compound	case	theory	remark	result
bare Ru(0001)	reaction Ru(EtCp)2 → C14H17Ru* + H* (by C-H scission; Ru(EtCp)2 = bis(ethylcyclopentadienyl)ruthenium) at a full inhibitor layer of HCOOH (bound by HCOOH → CHO2* + ½ H2; 7.6 per nm²), less one molecule per cell,, 1.57 nm² cell, gas at 10 Pa	transition-state theory on r2SCAN+rVV10	not checked against measurements; an unconfirmed saddle; assumes that the H is carried off; with estimated vibrations	log10 of the net rate per site in s⁻¹, ignoring competing reactions (150 °C) -5.7; log10 of the net rate per site in s⁻¹, ignoring competing reactions (250 °C) -4.9; log10 of the net rate per site in s⁻¹, ignoring competing reactions (350 °C) -4.4
β-Si3N4(0001) surface terminated with 6.0 OH nm⁻² and 6.0 NH nm⁻²	reaction BuSH → SBu* + H* (by S-H scission, opening one of the surface's Si-N bonds; BuSH = butanethiol), surface cell area 1.50 nm², p = 10 Pa	transition-state theory on r2SCAN+rVV10	this method missed its lab check on sticking probabilities; a higher saddle may lie on the way; a lower path may exist; the product can fall back, so it assumes a further step that takes 1 s; the slab has a lower form; with estimated vibrations	log10 of the net rate per site in s⁻¹, ignoring competing reactions (150 °C) -27.1; log10 of the net rate per site in s⁻¹, ignoring competing reactions (250 °C) -24.8; log10 of the net rate per site in s⁻¹, ignoring competing reactions (350 °C) -23.2; log10 of the net rate per site in s⁻¹, ignoring competing reactions (450 °C) -22.0
OH-terminated amorphous Al2O3 (7.2 OH nm⁻²)	reaction Mo(CO)6 → Mo(CO)5* + CO at a full inhibitor layer of trichloro(propyl)silane (bound by Si(nPr)Cl3 + H* → SiC3H7Cl2* + HCl; 2.7 per nm²), surface cell area 1.11 nm², p = 10 Pa	transition-state theory on rev-vdW-DF2//r2SCAN+rVV10	not checked against measurements; a higher saddle may lie on the way; one patch of a glass that a learned potential made; the slab has a lower form; with estimated vibrations	log10 of the net rate per site in s⁻¹, ignoring competing reactions (150 °C) -36.6; log10 of the net rate per site in s⁻¹, ignoring competing reactions (250 °C) -29.6; log10 of the net rate per site in s⁻¹, ignoring competing reactions (350 °C) -24.9
bare TiN(100)	reaction MoCl5 → MoCl4* + Cl* at a full inhibitor layer of bis(dimethylamino)dimethylsilane (bound by SiMe2(NMe2)2 → SiC4H12N* + C2H6N*; 1.1 per nm²), 1.78 nm² cell, gas at 10 Pa	transition-state theory on optB88-vdW//r2SCAN+rVV10	not checked against measurements; from a constrained structure, not a true saddle; other bonds change too; the product can fall back, so it assumes a further step that takes 1 s; with estimated vibrations	log10 of the net rate per site in s⁻¹, ignoring competing reactions (250 °C) 1.1; log10 of the net rate per site in s⁻¹, ignoring competing reactions (400 °C) 1.0; log10 of the net rate per site in s⁻¹, ignoring competing reactions (550 °C) 0.9
amorphous SiO2 with 4.1 OH per nm²	reaction O-H* + Hf(NMe2)4 → O-Hf(NMe2)3* + HNMe2 (Hf(NMe2)4 = tetrakis(dimethylamido)hafnium) at a full inhibitor layer of tris(dimethylamino)(methyl)silane (bound by SiMe(NMe2)3 + H* → SiC5H15N2* + C2H7N; 1.4 per nm²), less one molecule per cell,, 1.45 nm² cell, gas at 10 Pa	transition-state theory on r2SCAN+rVV10	not checked against measurements; an upper limit; one patch of a glass that a learned potential made; other bonds change too; the slab has a lower form; with estimated vibrations	log10 of the net rate per site in s⁻¹, ignoring competing reactions (150 °C) 4.1; log10 of the net rate per site in s⁻¹, ignoring competing reactions (250 °C) 4.1; log10 of the net rate per site in s⁻¹, ignoring competing reactions (350 °C) 4.0
pristine W(110)	reaction Ta(NMe2)5 → Ta(NMe2)4* + NMe2* (Ta(NMe2)5 = pentakis(dimethylamido)tantalum) at a full inhibitor layer of (dimethylamino)trimethylsilane (bound by SiMe3(NMe2) → SiC5H14N* + ½ H2; 2.0 per nm²), surface cell area 1.48 nm², p = 10 Pa	transition-state theory on rev-vdW-DF2//r2SCAN+rVV10	not checked against measurements; a product has no bond to the surface, and might desorb; the inhibitors move aside, over an unknown barrier; with estimated vibrations	log10 of the net rate per site in s⁻¹, ignoring competing reactions (150 °C) -34.4; log10 of the net rate per site in s⁻¹, ignoring competing reactions (250 °C) -29.1; log10 of the net rate per site in s⁻¹, ignoring competing reactions (350 °C) -25.4
amorphous HfO2 with 6.7 OH per nm²	reaction SiMe2(tBu)(NMe2) → SiMe2(tBu)* + NMe2* (with further changes of bonds; SiMe2(tBu)(NMe2) = (tert-butyl)(dimethylamino)dimethylsilane), 1.19 nm² cell, gas at 10 Pa	transition-state theory on ωB97M-V//r2SCAN+rVV10	r2SCAN+rVV10 missed its lab check on sticking probabilities; a lower path may exist; one patch of a glass that a learned potential made; other bonds change too; with estimated vibrations	log10 of the net rate per site in s⁻¹, ignoring competing reactions (150 °C) -16.5; log10 of the net rate per site in s⁻¹, ignoring competing reactions (250 °C) -14.2; log10 of the net rate per site in s⁻¹, ignoring competing reactions (350 °C) -12.6; log10 of the net rate per site in s⁻¹, ignoring competing reactions (450 °C) -11.4
pristine Mo(110)	reaction Mo(NMe2)4 → Mo(NMe2)3* + NMe2* (Mo(NMe2)4 = tetrakis(dimethylamido)molybdenum) at a full inhibitor layer of (dimethylamino)trimethylsilane (bound by SiMe3(NMe2) → SiC5H14N* + ½ H2; 2.0 per nm²), less one molecule per cell,, surface cell area 1.54 nm², p = 10 Pa	transition-state theory on r2SCAN+rVV10	not checked against measurements; with estimated vibrations	log10 of the net rate per site in s⁻¹, ignoring competing reactions (150 °C) 4.2; log10 of the net rate per site in s⁻¹, ignoring competing reactions (250 °C) 4.1; log10 of the net rate per site in s⁻¹, ignoring competing reactions (350 °C) 4.0
amorphous WO3 slab with a surface OH density of 4.1 per nm², modeling the native oxide on tungsten	reaction HfCpCl3 → Hf(C5H5)Cl2* + Cl* (HfCpCl3 = trichloro(cyclopentadienyl)hafnium), surface cell area 1.46 nm², p = 10 Pa	transition-state theory on ωB97M-V//r2SCAN+rVV10	r2SCAN+rVV10 missed its lab check on sticking probabilities; one patch of a glass that a learned potential made; the product can fall back, so it assumes a further step that takes 1 s; with estimated vibrations	log10 of the net rate per site in s⁻¹, ignoring competing reactions (150 °C) -16.3; log10 of the net rate per site in s⁻¹, ignoring competing reactions (250 °C) -15.9; log10 of the net rate per site in s⁻¹, ignoring competing reactions (350 °C) -15.9; log10 of the net rate per site in s⁻¹, ignoring competing reactions (450 °C) -15.9